First-principles data

rock-salt SnSe in Fm-3m by r2SCAN+rVV10 -> formation enthalpy -0.44 eV/atom; vs experiment: SnSe (Pnma): formation enthalpy -94.1 kJ/mol (298 K)
Li3Mg3GaPb2 in P-62m by DFT-r2SCAN -> formation enthalpy -0.27 eV/atom
KNbOBr$_{4}$ in C2 by r2SCAN+rVV10 -> formation enthalpy -1.71 eV/atom
defect chalcopyrite CdAl$_{2}$S$_{4}$ by DFT-r2SCAN -> formation enthalpy -1.16 eV/atom
HgGeSe3 in C222 by r2SCAN+rVV10 -> formation enthalpy -0.26 eV/atom
NiSi$_{4}$ in P$\bar{3}$m1 by DFT-r2SCAN -> formation enthalpy -0.09 eV/atom
AlGeSe in P2/m by HSE06+D3 -> formation enthalpy -0.52 eV/atom
NaSrSb in Pnma by HSE06+D3 -> formation enthalpy -1.01 eV/atom
Tl$_{2}$HgSnS$_{4}$ in I$\bar{4}$2m by DFT-r2SCAN -> formation enthalpy -0.43 eV/atom
Pb$_{2}$IBr$_{2}$Cl in Pmc2$_{1}$ by r2SCAN+rVV10 -> formation enthalpy -1.07 eV/atom
BaMg$_{2}$Hg$_{2}$ in I4/mmm by DFT-PBEsol -> formation enthalpy -0.42 eV/atom
SrTlPb$_{2}$ in P4/mmm by DFT-PBEsol -> formation enthalpy -0.36 eV/atom
Ac$_{3}$Ir in P$\bar{3}$m1 by DFT-r2SCAN -> formation enthalpy -0.44 eV/atom
Ti$_{2}$ON in R$\bar{3}$m by DFT-r2SCAN -> formation enthalpy -2.33 eV/atom
ZrICl in Pm by r2SCAN+rVV10 -> formation enthalpy -1.49 eV/atom
Ho(NO$_{3}$)$_{3}$ in P2$_{1}$/c by r2SCAN+D4 -> formation enthalpy -1.07 eV/atom
ZrTiS4 in P2/m by r2SCAN+rVV10 -> formation enthalpy -1.63 eV/atom
Bi$_{2}$InSe$_{4}$I in R3m by DFT-r2SCAN -> formation enthalpy -0.51 eV/atom
TaAu$_{2}$ in P6/mmm by DFT-r2SCAN -> formation enthalpy -0.06 eV/atom
BeO in I4/m by DFT-r2SCAN -> formation enthalpy -2.87 eV/atom; vs experiment: BeO (P63mc): formation enthalpy -3.166 eV/atom (298 K)
PbCl2-type BaBrCl by DFT-r2SCAN -> formation enthalpy -2.78 eV/atom
Sc2MoO6 in P312 by r2SCAN+rVV10 -> formation enthalpy -3.07 eV/atom
Rb$_{2}$B$_{4}$O$_{7}$ in Fdd2 by r2SCAN+rVV10 -> formation enthalpy -2.54 eV/atom
TlICl in I4/mmm by r2SCAN+rVV10 -> formation enthalpy -0.80 eV/atom